First-principles data

Be₂Zn₂STe₃ (P-4m2) by PBEsol (remark: without LO-TO splitting) => top optical phonon 490 cm-1
NiAs-type baria (P6₃/mmc), +1.2% uniaxial strain along [1-100] by r²SCAN => volume 21 Å³/atom